Q: What does Boltzmann equation in the hybrid HSE06 give for orthorhombic TiGeO4 in Cmmm, orthorhombic (temperature: 300)?
A: The mean lattice thermal conductivity at 300 K by the Boltzmann equation in HSE06 is 19.05 W/(m K), the lattice thermal conductivity in its worst direction at 300 K by the Boltzmann equation in HSE06 is 14.15 W/(m K), the ratio of the best direction's lattice thermal conductivity to the worst's at 300 K by the Boltzmann equation in HSE06 is 1.90, the mean width of the phonons, as a share of their frequency, at 300 K by the Boltzmann equation in HSE06 is 2.41 % and the share of the lattice thermal conductivity that is tunnelling between modes at 300 K by the Boltzmann equation in HSE06 is 2.57 %.

Q: What does Boltzmann equation in the hybrid HSE06 give for wurtzite cadmium monosulfide (temperature: 300)?
A: The mean lattice thermal conductivity at 300 K by the Boltzmann equation in HSE06 is 16.70 W/(m K), the lattice thermal conductivity in its worst direction at 300 K by the Boltzmann equation in HSE06 is 16.17 W/(m K), the ratio of the best direction's lattice thermal conductivity to the worst's at 300 K by the Boltzmann equation in HSE06 is 1.10, the mean width of the phonons, as a share of their frequency, at 300 K by the Boltzmann equation in HSE06 is 0.67 % and the share of the lattice thermal conductivity that is tunnelling between modes at 300 K by the Boltzmann equation in HSE06 is 0.22 %.
Experiment gives CdS (P63mc) a thermal conductivity of 15.9 W/(m K) (hexagonal, single crystal, 298 K).

Q: What does Boltzmann equation in the hybrid HSE06 give for antifluorite dimagnesium silicide (temperature: 300)?
A: The mean lattice thermal conductivity at 300 K by the Boltzmann equation in HSE06 is 11.63 W/(m K), the lattice thermal conductivity in its worst direction at 300 K by the Boltzmann equation in HSE06 is 11.63 W/(m K), the ratio of the best direction's lattice thermal conductivity to the worst's at 300 K by the Boltzmann equation in HSE06 is 1.00, the mean width of the phonons, as a share of their frequency, at 300 K by the Boltzmann equation in HSE06 is 1.54 % and the share of the lattice thermal conductivity that is tunnelling between modes at 300 K by the Boltzmann equation in HSE06 is 1.22 %.
Experiment gives it a thermal conductivity of 7.9 W/(m K) (antifluorite, lattice part).

Task: estimate the Boltzmann equation in the hybrid HSE06+D3 result for monoclinic Hf2Se3S3 in Pm, monoclinic (temperature: 300).
Answer: mean lattice thermal conductivity at 300 K by the Boltzmann equation in HSE06 9.31 W/(m K), lattice thermal conductivity in its worst direction at 300 K by the Boltzmann equation in HSE06 1.59 W/(m K), ratio of the best direction's lattice thermal conductivity to the worst's at 300 K by the Boltzmann equation in HSE06 11.03, mean width of the phonons, as a share of their frequency, at 300 K by the Boltzmann equation in HSE06 0.89 % and share of the lattice thermal conductivity that is tunnelling between modes at 300 K by the Boltzmann equation in HSE06 0.82 %